PBE run on tetragonal NaBaIn2GaP4 [P-42m, #111] (remark: doubtful: the cell and its end members may not have kept one structure) finished: ΔE_mix vs. P-43m NaBaIn3P4 and P-43m NaBaGa3P4 = -11.43 meV atom⁻¹